Hf2Ag [I4/mmm]
functional: r2SCAN
percent change in lattice parameter a per 1% change in volume: 0.32
linear strain along c (%) per 1% increase in volume: 0.36

Zr4CoP [P4/mcc]
functional: r2SCAN
percent change in lattice parameter a per 1% change in volume: 0.27
linear strain along c (%) per 1% increase in volume: 0.45

CuFe2Rh3S8 [R3m]
functional: r2SCAN
percent change in lattice parameter a per 1% change in volume: 0.28
linear strain along c (%) per 1% increase in volume: 0.44

La3Cu4P4O2 [I4/mmm]
functional: r2SCAN
percent change in lattice parameter a per 1% change in volume: 0.27
linear strain along c (%) per 1% increase in volume: 0.46

NaLaSe2 [R-3m]
functional: r2SCAN+rVV10
percent change in lattice parameter a per 1% change in volume: 0.23
linear strain along c (%) per 1% increase in volume: 0.55

orthorhombic CaGeO3 perovskite
functional: r2SCAN
percent change in lattice parameter a per 1% change in volume: 0.36
relative change in lattice constant b (%) for a volume expansion of 1%: 0.33
linear strain along c (%) per 1% increase in volume: 0.31

rhombohedral BiFeO3
functional: r2SCAN+U
percent change in lattice parameter a per 1% change in volume: 0.23
linear strain along c (%) per 1% increase in volume: 0.53

Ag2HgSnSe4 [Pmn21]
functional: r2SCAN+rVV10
percent change in lattice parameter a per 1% change in volume: 0.42
relative change in lattice constant b (%) for a volume expansion of 1%: 0.35
linear strain along c (%) per 1% increase in volume: 0.23